Computed values

crystal & case & functional & remark & result \\
\hline
Ru (0001), bare & reaction Ru(chd)(CO)3 → Ru(chd)(CO)3* (between the inhibitors; Ru(chd)(CO)3 = tricarbonyl(1,3-cyclohexadiene)ruthenium) at a full inhibitor layer of (dimethylamino)trimethylsilane (bound by SiMe3(NMe2) → SiC5H14N* + ½ H2; 1.9 per nm²), 1.57 nm² cell, gas at 10 Pa & transition-state theory on rev-vdW-DF2//r2SCAN+rVV10 & not checked against measurements; from a constrained structure, not a true saddle; the inhibitors move aside, over an unknown barrier; the top may be a constrained point on the way into the layer; with estimated vibrations & log10 of the site-normalised net rate (s⁻¹) at 150 °C, parallel reactions not considered 0.0; log10 of the site-normalised net rate (s⁻¹) at 250 °C, parallel reactions not considered -0.4; log10 of the site-normalised net rate (s⁻¹) at 350 °C, parallel reactions not considered -0.6 \\
amorphous HfO2 with 6.7 OH per nm² & reaction Hf(MeCp)2Me(OMe) → Hf(MeCp)2(OMe)* + Me* (Hf(MeCp)2Me(OMe) = methoxo(methyl)bis(methylcyclopentadienyl)hafnium), 1.19 nm² cell, gas at 10 Pa & transition-state theory on optB88-vdW//r2SCAN+rVV10 & r2SCAN+rVV10 missed its lab check on sticking probabilities; a lower path may exist; one patch of a glass that a learned potential made; other bonds change too; the product can fall back, so it assumes a further step that takes 1 s; with estimated vibrations & log10 of the site-normalised net rate (s⁻¹) at 150 °C, parallel reactions not considered -10.2; log10 of the site-normalised net rate (s⁻¹) at 250 °C, parallel reactions not considered -8.3; log10 of the site-normalised net rate (s⁻¹) at 350 °C, parallel reactions not considered -9.4; log10 of the site-normalised net rate (s⁻¹) at 450 °C, parallel reactions not considered -10.5 \\
SiOCH, modeled as methylated amorphous SiO$_{2}$ with 2.8 Si-CH$_{3}$ and 1.4 OH per nm² & reaction [C5H15N2Si]* + Ru(tmm)(CO)3 → [C5H15N2Si]Ru(tmm)(CO)2* + CO (Ru(tmm)(CO)3 = tricarbonyl(trimethylenemethane)ruthenium) at a full inhibitor layer of tris(dimethylamino)(methyl)silane (bound by SiMe(NMe2)3 + H* → SiC5H15N2* + C2H7N; 0.7 per nm²), 1.45 nm² cell, gas at 10 Pa & transition-state theory on rev-vdW-DF2//r2SCAN+rVV10 & not checked against measurements; an unconfirmed saddle; one patch of a glass that a learned potential made; the slab may have a lower form; with estimated vibrations & log10 of the site-normalised net rate (s⁻¹) at 150 °C, parallel reactions not considered -19.2; log10 of the site-normalised net rate (s⁻¹) at 250 °C, parallel reactions not considered -15.7; log10 of the site-normalised net rate (s⁻¹) at 350 °C, parallel reactions not considered -13.2 \\
amorphous Si$_{3}$N$_{4}$, surface groups: 4.3 NH$_{2}$/nm² + 4.3 NH/nm² & reaction N-H* + Ru(tmm)(CO)3 → N-Ru(CO)3(tmm·H)* (Ru(tmm)(CO)3 = tricarbonyl(trimethylenemethane)ruthenium) at a full inhibitor layer of butanoic acid (bound by nPrCOOH + NH2* → C4H7O2* + NH3; 4.3 per nm²), 1.16 nm² cell, gas at 10 Pa & transition-state theory on rev-vdW-DF2//r2SCAN+rVV10 & not checked against measurements; from a constrained structure, not a true saddle; its edge-sharing tetrahedra may be unusually reactive; one patch of a glass that a learned potential made; the product can fall back, so it assumes a further step that takes 1 s; the slab has a lower form; the true top may be higher; with estimated vibrations & log10 of the site-normalised net rate (s⁻¹) at 150 °C, parallel reactions not considered -36.9; log10 of the site-normalised net rate (s⁻¹) at 250 °C, parallel reactions not considered -32.5; log10 of the site-normalised net rate (s⁻¹) at 350 °C, parallel reactions not considered -29.4 \\
a-Al$_{2}$O$_{3}$ with a surface OH coverage of 7.2 per nm² & reaction C4H11OSi* + H* → C4H12OSi at a full inhibitor layer of butylsilane (bound by SiH3(nBu) + H* → SiC4H11* + H2; 2.7 per nm²), 1.11 nm² cell & transition-state theory on rev-vdW-DF2//r2SCAN+rVV10 & r2SCAN+rVV10 missed its lab check on layers' densities and losses; one patch of a glass that a learned potential made; the loss may only thin the layer; the reference surface relaxed to a lower form; the slab has a lower form & log10 of the site-normalised net rate (s⁻¹) at 150 °C, parallel reactions not considered 2.1; log10 of the site-normalised net rate (s⁻¹) at 250 °C, parallel reactions not considered 5.4; log10 of the site-normalised net rate (s⁻¹) at 350 °C, parallel reactions not considered 7.6; log10 of the site-normalised net rate (s⁻¹) at 450 °C, parallel reactions not considered 9.2 \\
W (110), bare & reaction HfCpCl3 → Hf(C5H5)Cl2* + Cl* (HfCpCl3 = trichloro(cyclopentadienyl)hafnium) at a full inhibitor layer of acetylacetone (enol) (bound by Hacac → C5H7O2* + ½ H2; 2.7 per nm²), less one molecule per cell,, 1.48 nm² cell, gas at 10 Pa & transition-state theory on r2SCAN+rVV10 & not checked against measurements; the product can fall back, so it assumes a further step that takes 1 s; with estimated vibrations & log10 of the site-normalised net rate (s⁻¹) at 150 °C, parallel reactions not considered -2.1; log10 of the site-normalised net rate (s⁻¹) at 250 °C, parallel reactions not considered -1.7; log10 of the site-normalised net rate (s⁻¹) at 350 °C, parallel reactions not considered -1.4 \\
bare TiN(100) & reaction [C5H4N]* + Ru(dmbd)(CO)3 → [C5H4N]Ru(dmbd)(CO)2* + CO (Ru(dmbd)(CO)3 = tricarbonyl(2,3-dimethylbutadiene)ruthenium) at a full inhibitor layer of pyridine (bound by pyridine → C5H4N* + ½ H2; 4.5 per nm²), 1.78 nm² cell, gas at 10 Pa & transition-state theory on rev-vdW-DF2//r2SCAN+rVV10 & not checked against measurements; a structure isn't fully relaxed; from a constrained structure, not a true saddle; its electronic state is in doubt; the final products' energy is unknown; with estimated vibrations & log10 of the site-normalised net rate (s⁻¹) at 150 °C, parallel reactions not considered -73.5; log10 of the site-normalised net rate (s⁻¹) at 250 °C, parallel reactions not considered -60.1; log10 of the site-normalised net rate (s⁻¹) at 350 °C, parallel reactions not considered -51.0 \\
Cu (111), bare & reaction AlH3(NMe3) → AlH3* + NMe3* (AlH3(NMe3) = trihydrido(trimethylamine)aluminium), 0.88 nm² cell, gas at 10 Pa & transition-state theory on r2SCAN+rVV10 & this method missed its lab check on sticking probabilities; the product can fall back, so it assumes a further step that takes 1 s; the saddle may be that of another motion; with estimated vibrations & log10 of the site-normalised net rate (s⁻¹) at 150 °C, parallel reactions not considered -2.4; log10 of the site-normalised net rate (s⁻¹) at 250 °C, parallel reactions not considered -2.0; log10 of the site-normalised net rate (s⁻¹) at 350 °C, parallel reactions not considered -1.7; log10 of the site-normalised net rate (s⁻¹) at 450 °C, parallel reactions not considered -1.7 \\
amorphous WO3 with 4.1 OH per nm² (a model of tungsten's native oxide) & reaction [C4H12NSi]H* + Hf(NMe2)4 → [C4H12NSi]Hf(NMe2)3* + HNMe2 (Hf(NMe2)4 = tetrakis(dimethylamido)hafnium) at a full inhibitor layer of bis(dimethylamino)dimethylsilane (bound by SiMe2(NMe2)2 + 2 H* → SiC4H13N* + C2H7N; 2.0 per nm²), 1.46 nm² cell, gas at 10 Pa & transition-state theory on optB88-vdW//r2SCAN+rVV10 & not checked against measurements; a structure isn't fully relaxed; from a constrained structure, not a true saddle; one patch of a glass that a learned potential made; other bonds change too; the reference layer relaxed to a lower form; with estimated vibrations & log10 of the site-normalised net rate (s⁻¹) at 150 °C, parallel reactions not considered -13.0; log10 of the site-normalised net rate (s⁻¹) at 250 °C, parallel reactions not considered -11.6; log10 of the site-normalised net rate (s⁻¹) at 350 °C, parallel reactions not considered -10.7 \\
Mo (110), bare & reaction Ru(tmm)(CO)3 → Ru(tmm)(CO)2* + CO* (Ru(tmm)(CO)3 = tricarbonyl(trimethylenemethane)ruthenium) at a full inhibitor layer of trimethoxy(propyl)silane (bound by Si(nPr)(OMe)3 → SiC5H13O2* + CH2O* + ½ H2; 2.0 per nm²), less one molecule per cell,, 1.54 nm² cell, gas at 10 Pa & transition-state theory on r2SCAN+rVV10 & not checked against measurements; the inhibitors move aside, over an unknown barrier; the product can fall back, so it assumes a further step that takes 1 s; with estimated vibrations & log10 of the site-normalised net rate (s⁻¹) at 150 °C, parallel reactions not considered -8.6; log10 of the site-normalised net rate (s⁻¹) at 250 °C, parallel reactions not considered -6.9; log10 of the site-normalised net rate (s⁻¹) at 350 °C, parallel reactions not considered -5.8 \\